Calculated properties

| compound | symmetry | case | theory | remark | volume [Å3/atom] |
|---|---|---|---|---|---|
| AlIn₃NP₂As | Pm | - | LDA | - | 21 |
| Co2Ni2GeSi | P4mm | - | SOGGA | - | 11 |
| In₅B₂AsSb₆ | R3m | - | PBEsol | - | 29 |
| IrCuAl₆ | P4/mmm | - | r²SCAN | - | 14 |
| LiO₈ | Cm | at 3 GPa | HSE06 | doubtful: it relaxed to a cell whose proportions differ from the given one's by over 8% | 10 |
| MgCd₄SeTe₄ | Imm2 | - | AM05 | - | 33 |
| Ba₂Mg₂Al | C2/m | - | PBEsol | - | 34 |
| Rb₂NaInCl₆ | Fm3̄m | - | HSE06 | - | 29 |
| WSSe | P6̄m2 | - | rVV10 | - | 20 |
| Cd₂ZnSTe₂ | Cm | - | Stillinger-Weber (force field) | - | 29 |
| TaP | I4₁md | - | r²SCAN | - | 16 |
| Cu₂SO | Fmmm | - | r²SCAN+D4 | - | 14 |